According to r2SCAN molecular dynamics, one impact of a neutral 15 eV Ar atom on bare amorphous InGaZnO4 (incident along the normal, on a line that passes 0.86 Å from O 2.0 Å below the top and 1.02 Å from Zn 2.0 Å below the top, slab at 0 K, depths below the host's highest atom, negative above it) (remark: the total energy wasn't well conserved; one trajectory, not a mean; a learned potential made the glass) has a gain in potential energy (at 64.7 fs) of 5.33 eV, a gain in potential energy (at 82.7 fs) of 6.79 eV, a gain in potential energy (at 100.7 fs) of 6.57 eV, a gain in potential energy (at 118.7 fs) of 6.65 eV, a gain in potential energy (at 136.7 fs) of 7.08 eV and a gain in potential energy (at 178.7 fs) of 6.11 eV.
At the binary-encounter-Bethe (BEB) theory on G0W0 levels//ωB97X-D3(BJ) level, gaseous Zr(NMe2)3(O2CH) (name: tris(dimethylamido)(formato)zirconium) (remark: not checked against measurements) shows a total electron-impact ionization cross section at 10 eV of 0.933 Å², a total electron-impact ionization cross section at 12 eV of 2.36 Å², a total electron-impact ionization cross section at 15 eV of 5.72 Å², a total electron-impact ionization cross section at 20 eV of 13.5 Å², a total electron-impact ionization cross section at 30 eV of 24.8 Å² and a total electron-impact ionization cross section at 50 eV of 34.2 Å².
According to LAK on r2SCAN geometries, an In atom (bonded to 5 O; to 6 O without the defect; 3.42 Å from the defect) at an O vacancy (charge +2; the missing O was bonded to 2 In and 1 Ga; nearest metals In at 2.3 Å, Ga at 2.3 Å, In at 2.4 Å, Ga at 3.2 Å and In at 3.4 Å) in amorphous In-Ga oxide (In:Ga = 3:1) (remark: such values missed their lab check, which had only other elements; a learned potential made the glass; includes a lasting rearrangement of the glass) has a quadrupole coupling C_Q of ¹¹⁵In of -251 MHz.
According to HISS, an O interstitial adjacent to In on a lattice site (O$_\text{i}$–In$_\text{Si}$) in diamond cubic Si (net magnetization 1 μB (q = 0), 0 μB (q = -1)) (remark: the pair isn't bound at some charges; such values missed their lab check) has a relaxation energy (charge 0, from the geometry of charge -1) of 0.35 eV and a relaxation energy (charge -1, from the geometry of charge 0) of 0.41 eV.
At the RPBE//rev-vdW-DF2 level, adsorbed CH$_3$C(CH$_2$)NCCH$_3$ on Co/Si-terminated CoSi$_2$(110) (remark: the same calculation in rev-vdW-DF2 missed its lab check; the surface itself rearranges) shows a formation energy (against CH4(g), NH3(g) and H2(g)) of 6.19 eV.
At the HSE06 hybrid DFT level, an Al vacancy near the interface of SiO$_2$ deposited on the polar faces of Al$_{0.25}$Ga$_{0.75}$N (3.9 Å into the Al0.25Ga0.75N from interface 2, the N face, (000-1), of Al0.25Ga0.75N against SiO2, at a site bonded to 4 N, Fermi level at the VBM of Al0.25Ga0.75N, against fcc Al) (remark: one site in one model; not converged with the cell's size; a hybrid's energy for a metal is a doubtful reference; not checked against measurements) shows a formation energy (charge -2) of 12.91 eV.
At the HSE06 on r2SCAN geometries level, a Ga atom (neighbours O at 1.84, 1.84 and 1.86 Å; H at 1.61 Å; nearest metal Zn at 2.85 Å; 1.52 Å from the defect) at an O vacancy holding one H (charge +1; as H on metal; the missing O was bonded to 2 Ga and 1 Zn; nearest metals Ga at 1.5 Å, Ga at 2.1 Å, Zn at 2.3 Å, Ga at 3.3 Å and Ga at 3.4 Å) in amorphous oxide of Ga and Zn in the atomic ratio 1:1 (remark: such values missed their lab check; a learned potential made the glass) shows a quadrupole coupling C_Q of ⁷¹Ga of -12.0 MHz and a field-gradient asymmetry η of 0.61.
According to rev-vdW-DF2, the band of the antisymmetric deformation of CH3 bonded to Ga (4 modes per cell) at the reacting site after the step Hf-O-H* + GaMe3 → Hf-O-GaMe2* + CH4 (earlier: HfCl4 binds at O-H and loses Cl as HCl, then H2O replaces the grafted group's Cl with OH, releasing HCl (three times)) on OH-terminated α-cristobalite SiO$_2$(101) with 4.9 single Si-OH groups per nm² (1.6 nm² surface cell) (remark: not checked against measurements; the product may have lower forms) has an infrared intensity (per cell, field normal to the surface) of 1.2 km/mol.
At the r2SCAN with semicore states level, a Zn atom (bonded to 4 O at 1.97 to 2.02 Å) in amorphous multicomponent oxide with In, Ga and Zn cations in a mole ratio of 5:1:6 (sample 6, generated by quenching, no defect introduced) (remark: such values missed their lab check; a learned potential made the glass) shows a quadrupole coupling C_Q of ⁶⁷Zn of 32.0 MHz.
At the HSE06 hybrid DFT level, Ga on the Zr site adjacent to Al on the Zr site (Ga$_\text{Zr}$–Al$_\text{Zr}$) in m-ZrO$_2$ (ground-state structure at each charge state q) (remark: not checked against measurements) shows a lowest principal value of the elastic dipole (positive if it expands the crystal) (charge 0) of -13.1 eV, a middle principal value of the elastic dipole (positive if it expands the crystal) (charge 0) of -10.0 eV and a highest principal value of the elastic dipole (positive if it expands the crystal) (charge 0) of 1.0 eV.
According to ωB97M-V/C-PCM//B3LYP-D4, Si(OH)$_3$-OH(aq) hydrolysis via Si–O scission (extra explicit H2O: 4, medium: pure water, mechanism: associative) (remark: this method missed its lab check) has a Gibbs energy of the reactant complex relative to the separated reactants (25 °C) of 12.9 kJ/mol, a Gibbs energy of the first intermediate relative to the separated reactants (adduct, 25 °C) of 95.8 kJ/mol, a Gibbs energy of the second intermediate relative to the separated reactants (adduct, 25 °C) of 60.9 kJ/mol, a Gibbs energy of the third transition state relative to the separated reactants (Si-O breaks, 25 °C) of 65.2 kJ/mol and a Gibbs energy of the product complex relative to the separated reactants (25 °C) of 12.0 kJ/mol.
At the DFT-LDA level, layered hexagonal (held flat) AlN with Dy on 25% of the cation sites (stress-free, one quasi-random Al36Dy12N48 cell) (remark: not checked against measurements) shows an energy relative to the wurtzite phase of 206.5 meV per formula unit.
According to r2SCAN+rVV10, the reaction F* + H* → HF(g) (recombinative desorption) at two neighbouring top atoms (Ge-F and Ge-H) on otherwise H-passivated Ge(111) surface (1.25 nm² supercell) has a zero-point correction to the activation barrier of -0.09 eV and a zero-point correction to the reaction energy (to the separated products) of -0.01 eV.
At the r2SCAN+rVV10 level, the etch step (*N)2(*NH)SiF + H2O(g) → (*N)2SiF(OH)···*NH2 (H2O adding across the Si-N back bond (to *NH)) on NH$_2$/NH-terminated a-Si$_3$N$_4$ (4.3 NH$_2$ nm⁻², 4.3 NH nm⁻²) (Si bound before reaction to one F (1.61 Å) and three N (1.70, 1.78 and 1.82 Å), 1.16 nm² in-plane cell) (remark: one patch of a glass that a learned potential made; one site of one small amorphous model; the surface is metastable, as it has a lower form) shows a Si-O distance at the transition state (a bond that the reaction forms) of 1.92 Å, a N-H distance at the transition state (a bond that the reaction forms) of 1.27 Å, a O-H distance at the transition state (a bond that the reaction breaks) of 1.24 Å and a lower bound on the transition state's imaginary frequency of 1213 cm-1.
According to r2SCAN meta-GGA, a Ga atom (bonded to 4 O; 2.71 Å from the defect) at interstitial H (charge -1; as H on metal; nearest metals Ga at 1.6 Å, In at 2.6 Å, Ga at 2.7 Å, Zn at 2.7 Å and Ga at 2.8 Å) in amorphous multicomponent oxide with In, Ga and Zn cations in a mole ratio of 2:1:1 (remark: such values missed their lab check; a learned potential made the glass; usually not the lowest form at this charge) has a quadrupole coupling C_Q of ⁷¹Ga of 23.1 MHz and a field-gradient asymmetry η of 0.89.
According to r2SCAN+rVV10//rev-vdW-DF2, the elementary step TaI$_5$* → TaI$_4$* + I* on the I-precovered (6.5 per nm²) Si-terminated TaSi$_2$(10$\bar{1}$2) surface (supercell area of 1.53 nm²) (remark: the same calculation in rev-vdW-DF2 missed its lab check on clean surfaces' barriers; the surface itself rearranges; an adsorbed state may be short-lived; it may split as it lands; the search may have missed a lower arrangement of the layer; the barrier may be too low, as DFT didn't follow the whole path) has an activation barrier from the adsorbed reactant of 1.37 eV.
At the rev-vdW-DF2//r2SCAN+rVV10 level, the reaction C(CH3)3* → H* + CH2C(CH3)2(g) (β-hydride elimination; the group's β H atom goes to a surface As atom that is two bonds from its site) at the two atoms of one dimer (As-C(CH3)3 and bare As) on otherwise clean GaAs(001)-c(4×4)β (the block's central dimer, A$_{cell}$ = 1.28 nm²) (remark: not checked against measurements; other bonds change too) shows a reaction energy (to the separated products) of 1.25 eV, a reaction energy (to the adsorbed products, before desorption) of 0.92 eV and a desorption energy of the gaseous product of 0.32 eV.
According to r2SCAN+rVV10, the reaction B-O + CH3OH → B-OCH3 + H-O of one molecule with one B-O bond in borophosphosilicate glass with three B and two P to 14 Si (modelled as Si28B6P4O75) (at one 1.37 Å bond picked for a low transition state, with the attacked B bonded to 3 O, and the leaving O to 1 B and 1 Si at an angle of 125° to the bond) (remark: the glass is a bond-switching model) has a zero-point correction to the energy of the molecule beside the bond before it reacts (relative to the free gas and the empty glass) of 0.08 eV, a zero-point correction to the transition-state energy (relative to the free gas and the empty glass) of -0.05 eV and a zero-point correction to the reaction energy (from the free gas and the empty glass) of 0.06 eV.
At the DFT-LDA level, polar orthorhombic (Pca21) HfO2 with Sr on 3.12% of the cation sites and compensating vacancies on 1.56% of the O sites ((001) film at +2% biaxial strain, one quasi-random Hf31SrO63 cell, uniform polarization reversal with oxygen crossing the cation planes, through Pbcm) (remark: not checked against measurements) shows a switching barrier of 155.0 meV per formula unit, an energy of the reversed state relative to the start, with the dopants left in place of -0.1 meV per formula unit and a spontaneous polarization (half the charge switched along c) of 66.8 μC/cm².
At the level of a collision-limit estimate on PBE0-D3(BJ), the gas-phase reaction Ag(hfac)(CNMe) → Ag(hfac) + CNMe (CNMe: methyl isocyanide, hfac: hexafluoroacetylacetonato) (remark: not checked against measurements) shows a log10 of an upper bound on the high-pressure rate constant in s⁻¹ (200 °C) of 0.6.
According to CCSD(T)//ωB97X-D3(BJ), the gas-phase dissociative ionization e⁻ + BCl3(NMe3) → BCl3 + NMe3⁺ + 2 e⁻ (remark: not checked against measurements) has a thermochemical threshold energy at 0 K of 9.24 eV.
At the HSE06 hybrid DFT level, Ni on the Al site (Ni$_\text{Al}$) in wurtzite AlN (P6$_3$mc) (q = 0, S = 3/2, approximately C_3v symmetry) shows a net spin on all the Al atoms of 0.08 electrons, a net spin on all the N atoms of 0.94 electrons and a net spin on all the Ni atoms of 1.98 electrons.
At the PBEsol ΔSCF on r2SCAN+rVV10 geometries level, a Ga atom (in C4H12GaN2; bonded to 2 N, and to 2 O of the surface) of the adsorbed product of the step O-H* + Ga(NMe2)3 → O-Ga(NMe2)2* + HNMe2 on HfO$_2$($\bar{1}$11) (monoclinic, hydroxylated, 2.3 terminal OH nm⁻² + 2.3 bridging OH nm⁻²) (adsorbed at an areal density of 0.76/nm²) (remark: its lab check passed, but had no case like this; its calibration, in a metal, may not carry over; the product may have lower forms) shows a core-level Ga 2p3/2 binding energy (from the vacuum level of the adsorbate-free surface, calibrated to one measured line) of 1122.09 eV.
At the r2SCAN+rVV10 level, a 3-atom Au cluster on monolayer MoSe2 (lowest form found, unreacted with the surface) (remark: this method missed its lab check) shows a binding energy per atom against isolated adatoms (positive if bound) of 1.02 eV, an energy to detach one atom as an isolated adatom of 1.21 eV, an energy per atom relative to the bulk metal of 1.76 eV and a binding energy per atom against free atoms (positive if bound) of 2.06 eV.